{"compound": "tetragonal FeTi2Ga2", "space_group": "P4/mbm, tetragonal", "system": "-1.5% biaxial strain in the (001) plane", "method": "PET-OMat-S (machine-learned potential)", "energy relative to the unstrained cell [meV/atom]": 3.064, "mean in-plane stress, positive in tension [GPa]": -2.289}
{"compound": "rhombohedral Zn2Cd3S3Te2", "space_group": "R3m, rhombohedral", "method": "r²SCAN", "formation energy [eV/atom]": -0.68}
{"compound": "rhombohedral HfV4CN4", "space_group": "R3m, rhombohedral", "method": "MACE-MPA-0 (machine-learned potential)", "bulk modulus [GPa]": 251}
{"compound": "hexagonal Co4PdCu", "space_group": "P-6, hexagonal", "method": "HSEsol", "calculated band gap [eV]": 0.00}